DFT results

Ru (P63/mmc), cleavage through a sheet of W on Ru sites in the (0001) plane, 3.95 W per nm² or 1 per 4 primitive cells of the plane, neutral cell, cut between atomic planes 2.13 Å apart / RPBE on rescaled r2SCAN geometries (remark: not checked against measurements) / W_sep(with W) − W_sep(pure) per W atom for rigid cleavage 0.26 eV / maximum traction under rigid separation (estimated at the r2SCAN peak-traction opening) 36.0 GPa / estimated change in peak cohesive stress (σ_max − σ_max,pure)/σ_max,pure at the r2SCAN peak-traction opening 3.0 %
NH2/H-terminated Si(100)-(2×1) (one of each per dimer, all NH2 on the same side of the dimer row), F atom (in C5H2F6O2; bonded to C; one of 6 alike) of reacted hexafluoroacetylacetone (enol) (inserted into a surface Si-Si bond), at a coverage of 0.85/nm² / PBEsol ΔSCF on r2SCAN+rVV10 geometries (remark: not checked against measurements; other products may be lower) / F 1s binding energy shift with respect to F bonded to C in Hhfac vapor, average of 6 like atoms -2.31 eV
van der Waals bilayer of WSSe in AbA BcB registry with the Se sides of its two Se-W-S layers facing each other, biaxial strain ε = +2%, site order: bottom to top, uppercase = anion / LDA (remark: not checked against measurements) / valence band edge referenced to the upper vacuum level -5.758 eV / E_CBM w.r.t. the vacuum above the top surface -4.561 eV
gas-phase silylation Ir(EtCp)(CO)2 + SiH4 → Ir(SiH3)(CO)2 + EtCpH, EtCpH: 1-ethylcyclopentadiene / transition-state theory with Eckart tunneling on PBE0-D3(BJ)//ωB97X-D3(BJ) (remark: not checked against measurements) / log10(k∞/cm³ molecule⁻¹ s⁻¹) at 100 °C -29.6 / log10(k∞/cm³ molecule⁻¹ s⁻¹) at 200 °C -26.3 / log10(k∞/cm³ molecule⁻¹ s⁻¹) at 300 °C -24.1 / log10(k∞/cm³ molecule⁻¹ s⁻¹) at 400 °C -22.5
clean monoclinic HfO2(001) surface, surface Hf atom (bonded to 5 O, and to N of the adsorbate; 0.9 Å below the adsorbate-free surface's top heavy atom) beside intact adsorbed N2O, at a coverage of 0.95/nm² / HSE06 ΔSCF on r2SCAN+rVV10 geometries (remark: its lab check passed, but had no case like this; the surface is metastable, as it has a lower form; its calibration, in a metal, may not carry over; less sure for a transition metal in a compound) / Hf 4f7/2 BE (vs. E_vac of the adsorbate-free surface, one-point calibration to experiment) 22.44 eV
α-In2Se3-type single layer of AlInS2Se whose five atomic planes run S, Al, Se, In, S from the bottom up, optimized from a polar initial structure, lower metal tetrahedrally and upper metal octahedrally coordinated / r2SCAN+rVV10 (remark: not checked against measurements; another form is lower than the polar one) / vacuum-aligned VBM (top-side vacuum, at fractional distance 0.12 from Γ to M) -6.835 eV / conduction band edge at M with respect to the vacuum level above the slab -5.209 eV
α-cristobalite SiO2(101) with 4.9 single Si-OH groups per nm², reaction O-Ni(C5H5)* + N2H4 → O-Ni(NHNH2)* + CpH (co-reactant's ligand exchange; following O-H* + NiCp2 → O-Ni(C5H5)* + CpH; the grafted Ni is bonded to one O of the surface), 1.63 nm² supercell / transition-state theory on rev-vdW-DF2//r2SCAN+rVV10 (remark: r2SCAN+rVV10 missed its lab check on barriers) / common logarithm of the rate constant in s⁻¹ for the adsorbed reactant to cross the barrier at 400 °C 0.5
I-precovered Mo(110) (6.2 I per nm²) with adsorbed CH2, supercell area of 1.12 nm² / RPBE//rev-vdW-DF2 (remark: the same calculation in rev-vdW-DF2 missed its lab check on clean surfaces) / formation energy w.r.t. CH4(g) + H2(g) 1.24 eV / coverage-induced change in adsorption energy from the clean surface (positive if weaker) 0.53 eV
transition state in the aqueous cleavage of the Si-Si bond of SiH2(SiH3)-SiH3 (a cluster model of silicon) by water, 1 further explicit water, in pure water, direct path with no adduct; at this point: Si-O forms, Si-Si breaks and H transfer / ωB97M-V/SMD//B3LYP-D4 / Wiberg bond index of the Si–Si bond to the leaving group 0.30 / q_IAO(central Si) 0.70 e / IAO charge on the leaving Si -0.16 e / Wiberg bond order of the Si–O bond being formed 0.54
luzonite Ga3AlAs4 (P-43m), Cr on Al's site, an ordered alloy, with the pure elements as reservoirs / HSE06 (remark: a hybrid suits this metal reservoir poorly; not checked against measurements) / formation energy with the Fermi level at midgap 1.74 eV / q minimizing the formation energy E_f(q) at EF = Eg/2 above the VBM -1 e / formation energy at the VBM for charge state +1 1.63 eV / formation energy at the VBM for charge state 0 1.83 eV / formation energy at the VBM for charge state -1 2.57 eV
abstraction reaction RhCl(CO)2 + GeH3 → Rh(CO)2 + GeH3Cl in the gas phase / ωB97M-V//ωB97X-D3(BJ) (remark: this method missed its lab check on activation energies; the saddle lies below the separated products) / 298 K activation enthalpy for the doublet channel measured from the separated-reactant asymptote -84.8 kJ mol⁻¹
amorphous Ga-Zn oxide (Ga:Zn = 1:5), Ga atom (bonded to 4 O; 3.32 Å from the defect) at an O vacancy holding two H (charge +2; as one H on metal and a hydroxyl; the missing O was bonded to 2 Ga and 1 Zn; nearest metals Ga at 1.7 Å, Zn at 2.0 Å, Ga at 2.9 Å, Zn at 3.0 Å and Ga at 3.3 Å) / LAK on r2SCAN geometries (remark: such values missed their lab check; a learned potential made the glass) / ⁷¹Ga C_Q -22.8 MHz
single Pt adatom on monolayer h-BN under 1.5% of biaxial tension / transition-state theory on HSE06//r2SCAN+rVV10 with r2SCAN+rVV10's prefactor (remark: the same calculation in r2SCAN+rVV10 missed its lab check on barriers) / rate constant k_hop(25 °C) per path, easiest direction 1.7 s⁻¹ / rate constant k_hop(100 °C) per path, easiest direction 440 s⁻¹ / rate constant k_hop(250 °C) per path, easiest direction 250000 s⁻¹ / rate constant k_hop(400 °C) per path, easiest direction 8.3e+06 s⁻¹
AlOs (No. 221), unsupported nanowire of diameter 0.57 nm with its axis along [110], made, 8-atom Al4Os4 repeat unit, axial transport at 300 K / r2SCAN (remark: not checked against measurements; partly reconstructed from the ideal cut) / ballistic Landauer conductance at μ − EF = -0.2 eV 2.00 G₀ / ballistic Landauer conductance at μ − EF = -0.1 eV 1.70 G₀ / ballistic Landauer conductance at μ − EF = +0.1 eV 1.36 G₀ / ballistic Landauer conductance at μ − EF = +0.2 eV 2.89 G₀
Cu (No. 225), substitutional-interstitial Ir-O pair (Ir on the Cu site), 108 atoms in the defect-free supercell / r2SCAN / Ir–O interatomic distance (most energetically favourable geometry identified) 4.07 Å
gallium zinc oxide (amorphous, 1 Ga per 2 Zn), O atom (bonded to 3 Ga and 1 Zn; 2.91 Å from the defect) at an O vacancy (charge +2; the missing O was bonded to 2 Ga and 1 Zn; nearest metals Zn at 2.8 Å, Ga at 2.9 Å, Ga at 3.0 Å, Zn at 3.0 Å and Ga at 3.3 Å) / LAK on r2SCAN geometries (remark: such values missed their lab check; a learned potential made the glass; includes a lasting rearrangement of the glass) / ¹⁷O C_Q -1.98 MHz
ZrO2:Y,W (6.25 and 3.12 cat%, respectively) in the monoclinic P21/c phase, σ = 0, single SQS configuration, Zr29Y2WO64 / r2SCAN+rVV10 / average clamped static dielectric constant 20.3 / lowest eigenvalue of the clamped static dielectric tensor 16.3 / intermediate principal static dielectric constant at constant strain 21.4 / largest principal static dielectric constant at fixed strain 23.2
oxygen vacancy with incorporated nitrogen near the interface between amorphous La2O3 and the amorphous SiO2 beneath it, at a depth of 0.5 Å in amorphous La2O3 from interface 1 / r2SCAN (remark: one site in one model; a metastable level in HSE06; the same calculation in HSE06 missed its lab check) / Et − Ev (+1/0), a-La2O3 1.49 eV / Et − Ev (0/-1), a-La2O3 1.03 eV
fourth intermediate in the aqueous cleavage of the Si-N bond of Si(NH2)2(OH)-NH2 (a cluster model of silicon nitride) by F⁻, 3 further explicit waters, etchant at 1 mol/L, associative path; at this point: adduct / ωB97M-V/SMD//B3LYP-D4 / Si–N(leaving group) Wiberg bond index 0.69 / q_IAO(central Si) 1.78 e / IAO charge on the leaving N -1.02 e / Wiberg bond index of the newly formed Si–F bond 0.47
wurtzite AlN (P63mc), S on N's site next to a vacancy of Al, net spin 2 μB at charge 0 and 1 μB at charge -1, in a metastable form at charge -1 / r2SCAN (remark: such barriers missed their lab check, and real ones can be far lower) / classical hole trapping barrier from configuration-coordinate potential energy curves, defect charge -1 before capture 0.71 eV / Marcus barrier height for hole trapping at the defect with charge -1 0.41 eV
Al(N(CH3)2)3 adsorbed on Al-terminated RuAl(100) precovered with 6.2 CO per nm², supercell area of 1.61 nm² / rev-vdW-DF2 (remark: this method missed its lab check on clean surfaces; an adsorbed state may be short-lived) / adsorption energy E_ads (negative = bound) -0.69 eV
gallium zinc oxide (amorphous, 5 Ga per 1 Zn), Ga atom (bonded to 6 O; 3.41 Å from the defect) at an O vacancy holding two H (charge 0; as two H on metals; the missing O was bonded to 3 Ga; nearest metals Ga at 1.7 Å, Ga at 1.9 Å, Ga at 2.3 Å, Ga at 3.3 Å and Ga at 3.4 Å) / LAK on r2SCAN geometries (remark: such values missed their lab check; a learned potential made the glass) / ⁷¹Ga C_Q 27.0 MHz
amorphous In-Ga-Zn oxide (In:Ga:Zn = 3:2:1), O atom (neighbours Ga at 1.86 Å (which has 5 O), In at 2.10 Å (6 O), In at 2.12 Å (6 O)), defect-free, quenched sample 7, 1 eV broadening, energy scale calibrated to ZnO's measured peak / r2SCAN with half a core hole (remark: not checked against measurements; a learned potential made the glass) / absolute height of the 1st of 3 peaks in the oxygen K-edge absorption spectrum 0.76 Mb / oxygen K-edge photoabsorption cross section at peak 2 of 3 1.10 Mb / O K-edge absorption cross section at the 3rd of 3 peaks 0.86 Mb
beta-Ga2O3 (C2/m), Si on Ga's site next to Ti on Ga's site, charge +1, spin 1/2, on the Ga site with 4 O at a mean 1.84 Å and the Ga site with 6 O at a mean 2.00 Å, about Cs symmetry, nucleus: Si with 4 O at 1.64 to 1.65 Å, part of the defect, 3.31 Å from the atom with the most spin / HSE06 / ∫(ρ↑ − ρ↓) dV over the atom's Voronoi cell 0.000 electrons